First-principles data

α-cristobalite SiO<sub>2</sub>(101) surface with 4.9 single silanol groups per nm², band of the rock of CH3 bonded to N (mixed with the antisymmetric N-C stretch of CH3 bonded to N; the 3rd highest in wavenumber of 3 such; 6 modes per cell) at the reacting site after the step La-O-H* + Hf(NMe2)4 → La-O-Hf(NMe2)3* + HNMe2 (earlier: LaCp3 binds at O-H and loses Cp as CpH, then H2O replaces the grafted group's Cp with OH, releasing CpH (twice)), 1.6 nm² surface cell by r2SCAN+rVV10 (remark: such values missed their lab check in r2SCAN+rVV10; other bonds also changed, which the equation doesn't show; the product may have lower forms) => ν̃_harm of the band's lowest-wavenumber component 1074 cm-1, upper end of the band's harmonic frequency range 1104 cm-1, band position in the harmonic approximation with the electric vector perpendicular to the surface 1076 cm-1, harmonic vibrational frequency (E ∥ surface) 1081 cm-1